We ran PBE on cubic NaTaO3 (space group Pm-3m) (+1.5% shear strain between [110] and [001]) and found that its energy relative to the unstrained cell is 0.708 meV/atom and its shear stress is 1.186 GPa.